Computed values

Task: estimate the PW91 result for trigonal Mg₃S₂Se (space group P3m1).
Answer: computed band gap 2.67 eV

Q: What does GLLB-SC give for tetragonal GeSi₄C₅ (space group I4̄) (cell parameters taken from SnSi₄C₅) (remark: doubtful)?
A: The electron effective mass is 0.31 electron masses.

Task: estimate the GFN1-xTB (tight binding) result for a freestanding sheet of Nb₃SnS₈.
Answer: computed band gap 0.00 eV

Q: What does GW (G₀W₀@PBE) give for cubic Na₃CaYSe₄ (space group P4̄3m)?
A: The computed smallest direct gap is 4.157 eV.